r2SCAN+rVV10 predicts that a sheet of PtSe2 (two layers, parallel, Se over Pt) has a calculated direct gap E_g,dir of 1.273 eV.
LDA gives a sheet of MoTe2 (two layers, turned 180°, Te over Te) an IP of 5.16 eV.